DFT results

[LAK ΔSCF on r2SCAN geometries] TiN(111)/orthorhombic Hf0.5Zr0.5O2/TiN(111) stack with 5.6 additional O atoms per nm², Ti atom (bonded to 3 N at 1.98 to 2.09 Å, 2 O at 2.17 to 2.18 Å and 1 Cl at 2.43 Å; bonded to the added Cl; in the electrode's outer plane that the polarization points away from) at Cl on O's site (1.6 Å into the orthorhombic Hf0.5Zr0.5O2 from the electrode's outer plane that the polarization points away from) in a stack (remark: atoms' shifts narrowly missed their lab check; one small model of the interface; the oxide has a head-to-head domain wall): XPS binding energy of Ti 2p3/2 with respect to the Fermi level, calibrated to a single experimental line = 454.50 eV, Ti 2p CLS vs. the average BE in the defect-free electrode interior = -0.52 eV